Calculated properties

CuSrTeO6 [P-31m, trigonal]
functional: PBEsol+SOC
remark: doubtful: it includes the strain energy of another functional's geometry
configurational energy (P312 ordering taken as zero): 231.7 meV per atom